Simulation summary

Formula; Symmetry; Case; Method; Remark; Result
single Sr atom on S-deficient freestanding monolayer 1T-HfS2, one S atom removed from the top surface; -; adsorbed from above; r2SCAN+rVV10; the spin state depends on the k-mesh; "Sr magnetic moment (Hirshfeld) 0.01 μ_B; total magnetic moment 2 μ_B"
2H-AlN; -; C replacing N complexed with Si replacing Al, charge +1, spin 1/2, about Cs symmetry, nucleus: C with 1 Si at 1.82 Å and 3 Al at 1.99 to 2.11 Å, part of the defect and with the most spin; HSE06; -; "A(¹³C) principal value (smallest in magnitude) -28.4 MHz; middle principal component of the carbon-13 HFC tensor (ordered by magnitude) -29.1 MHz; ¹³C hyperfine principal value A_zz (largest in magnitude) 136 MHz; core-polarization correction to the ¹³C Fermi-contact hyperfine coupling -61.3 MHz"
initially unpassivated iridium (100) surface with fluorine adsorbed to an areal density of 10.2 atoms/nm²; -; reaction F(g) → F(surface), 1.18 nm² surface cell; RPBE//r2SCAN+rVV10; r2SCAN+rVV10 missed its lab check; mean reaction energy between zero coverage and this coverage -3.16 eV
Ge–Ge bond scission by HF2⁻ in water for the germanium model cluster Ge(GeH3)(OH)2–GeH3; -; associative attack at 1 molar etchant, with 3 more water molecules included explicitly; B3LYP-D4/C-PCM; "this method missed its lab check; ωB97M-V's barriers for Ge and SiGe are far above those from measured etch rates"; Gibbs free energy at 25 °C of the upper point relative to the lower point (points taken from the ωB97M-V barrier) 118.9 kJ mol⁻¹
amorphous Ga-Zn oxide (Ga:Zn = 1:2); -; "O atom (bonded to 2 Ga and 2 Zn; 3.07 Å from the defect) at interstitial H (charge +1; as a hydroxyl; nearest metals Zn at 2.4 Å, Ga at 2.4 Å, Zn at 2.5 Å, Zn at 2.7 Å and Ga at 2.9 Å)"; r2SCAN; "not checked against measurements; a learned potential made the glass; without the cell's charged background, about 0.2 eV higher per unit of positive charge; with the core hole its sign may differ"; "initial-state ΔBE(O 1s) vs. the O mean in the defect-free film 0.61 eV; ΔE_B(O 1s, initial state) with respect to the same site in the defect-free cell 0.08 eV"
α-cristobalite SiO2(101) with a single-silanol surface concentration of 4.9 × 10¹⁴ cm⁻²; -; "reaction O-BH2* + H2O → O-BH(OH)* + H2 (co-reactant's ligand exchange; following O-H* + BH3 → O-BH2* + H2; the grafted B is bonded to one O of the surface), 1.63 nm² supercell"; HSE06-D3(BJ)//r2SCAN+rVV10; r2SCAN+rVV10 missed its lab check on barriers; "E(TS) − E(adsorbed reactants) 0.84 eV; ΔE‡ relative to separated reactants -0.10 eV; E_a,rev (from adsorbed products) 1.28 eV"
Se-site As in free-standing GaSe single layer; -; -; r2SCAN+rVV10; such values missed their lab check; "donor level (+/0) above E_v -0.10 eV; donor level (+/0) below E_c 2.69 eV; ε(+1/0) − E_vac -6.18 eV; acceptor level (0/-) above E_v 0.93 eV; acceptor level (0/-) below E_c 1.66 eV; ε(0/-1) − E_vac -5.16 eV"
amorphous phase of In-Ga-Zn-O with 1:3:2 cation stoichiometry; -; "O atom (bonded to 1 Ga and 2 Zn; to 1 Ga and 3 Zn without the defect; 2.16 Å from the defect) at interstitial H (charge -1; as a hydroxyl; nearest metals Zn at 2.4 Å, Zn at 2.4 Å, Zn at 2.4 Å, Ga at 2.6 Å and In at 2.7 Å)"; r2SCAN; "not checked against measurements; a learned potential made the glass; metals trap two of the electrons, and in HSE06 such forms are almost never as stable as charge +1; includes a lasting rearrangement of the glass; without the cell's charged background, about 0.2 eV higher per unit of positive charge; with the core hole its sign may differ"; "initial-state ΔBE(O 1s) vs. the O mean in the defect-free film -0.40 eV; ΔE_B(O 1s, initial state) with respect to the same site in the defect-free cell -0.65 eV"
NbN; P-6m2; In replacing Nb, chemical potentials bounded by the elemental phases or spontaneous vacancy formation, competing compounds not considered; r2SCAN; not checked against measurements; "heat of solution of bulk indium at the Nb-rich limit 5.17 eV; heat of solution of bulk indium at the N-rich limit 2.51 eV"
distorted form of the adsorbate-free c-TaN(100) surface; -; "surface Ta atom (bonded to 5 N, and to O of the adsorbate; 0.4 Å below the adsorbate-free surface's top heavy atom) beside intact adsorbed OH, areal coverage of 0.65 per square nanometer"; r2SCAN+rVV10; "the thin slab distorts; the surface is metastable, as it has a lower form"; "min. Ta-N bond distance 2.19 Å; longest Ta–N bond length 2.36 Å; d(Ta–O_ads) 1.94 Å"
bare W(110) surface; -; "I atom (in I3Ti; bonded to Ti, and to 3 W of the surface; one of 2 alike) of reacted TiI4 (split into I3Ti (on W) and I (on W)), areal coverage of 0.88 per square nanometer"; RPBE ΔSCF on r2SCAN+rVV10 geometries; "its lab check passed, but had no case like this; other products may be lower"; I 3d5/2 BE (vs. E_F, one-point calibration to experiment) 620.47 eV
clean (10-10) surface of wurtzite ZnO; -; F atom (bonded to 3 Zn of the surface) of reacted MoF6 (split into F5MoO (with O from the slab, on Zn) and F (on Zn)), areal coverage of 0.75 per square nanometer; r2SCAN ΔSCF on r2SCAN+rVV10 geometries; "its lab check passed, but had no case like this; other products may be lower"; BE(F 1s) relative to E_vac of the surface prior to adsorption (single-line experimental calibration) 690.33 eV
hydroxylated monoclinic HfO2(001), with 7.6 bridging OH per nm², then modified (OH replaced by Cl: 0.9 per nm²); -; recoil ejection of HfCl from the surface, kick along the outward normal to the group HfCl as a whole with ligands that it shared with its neighbours, which has 5 Hf-O and 1 Cl-Hf bonds to the surface and whose Hf lies 1.80 Å below the highest atom, 1.06 nm² cell at 0 K, one trajectory after a recoil of 18.21 eV, the departing fragment being the kicked atoms with any ligands that hung on them, less any that have broken away; r2SCAN molecular dynamics; may be off, as the trajectory didn't conserve energy well; "height of the departing fragment above its starting position at 13.3 fs 0.53 Å; height of the departing fragment above its starting position at 26.8 fs 1.02 Å; height of the departing fragment above its starting position at 41.8 fs 1.51 Å; height of the departing fragment above its starting position at 59.8 fs 2.02 Å; height of the departing fragment above its starting position at 80.8 fs 2.52 Å; height of the departing fragment above its starting position at 107.8 fs 3.00 Å"
reaction 2 MoF5(g) + 10/3 (CH3)3CNH2(g) → Mo2N(s) + 10/3 CH3C(CH2)CH3(g) + 7/6 N2(g) + 10 HF(g); -; -; optB88-vdW//rev-vdW-DF2; this method missed its lab check, putting depositions too far uphill; "electronic reaction energy ΔE_r 5.74 eV; Gibbs free energy change at 200 °C for gaseous reactants and products each at 1 bar -0.93 eV; Gibbs free energy change at 300 °C for gaseous reactants and products each at 1 bar -2.17 eV; Gibbs free energy change at 400 °C for gaseous reactants and products each at 1 bar -3.42 eV"
reaction Hf(N(CH3)2)3Cp(NH)* → Hf(HN(CH3)2)(N(CH3)2)2CpN* on Hf/N-terminated HfN(100); -; -; harmonic transition-state theory on r2SCAN+rVV10//rev-vdW-DF2; the same calculation in rev-vdW-DF2 missed its lab check on barriers; "log10 of the forward rate constant in s⁻¹ at 200 °C -17.0; log10 of the forward rate constant in s⁻¹ at 300 °C -11.5; log10 of the forward rate constant in s⁻¹ at 400 °C -7.7; log10(k_rev/s⁻¹) at 300 °C -3.3"
In-Zn-O in the amorphous phase (In:Zn at. ratio 1:2); -; "Zn atom (bonded to 5 O; 2.47 Å from the defect) at interstitial H (charge +1; as a hydroxyl; nearest metals Zn at 2.4 Å, Zn at 2.4 Å, Zn at 2.5 Å, Zn at 2.6 Å and In at 2.8 Å)"; HSE06 on r2SCAN geometries; "such values missed their lab check; a learned potential made the glass"; ⁶⁷Zn quadrupolar coupling constant C_Q -9.0 MHz